Calculations on Ti₃RhNi₂ (P4/mmm, No. 123) with HSE12s (remark: doubtful: the k-mesh, or the interpolation on it, may be too coarse; without LO-TO splitting) yield a highest zone-center phonon frequency of 307 cm-1.
With PBEsol, we obtain for ordered YSc₀.₅In₀.₅N₂ (Cmmm, No. 65) ((001) plane strained biaxially by -2.4%) (remark: without LO-TO splitting) a highest zone-center phonon frequency of 645 cm-1.